Simulation summary

At the MGGAC level, ferroelectric CDA shows an electron effective mass of 0.53 electron masses.

According to HISS, LaH2Cl in R-3m, #166 has an electron effective mass of 1.84 electron masses.

In experiments on As2Se3 (phase not stated), the electron mass is 0.36 m_e. According to GLLB-SC, As2Se3 in P-3m1 has an electron effective mass of 0.15 electron masses.

According to GGA-PBEsol, Lu4C3 in I-43d, #220 has an electron effective mass of 0.10 electron masses.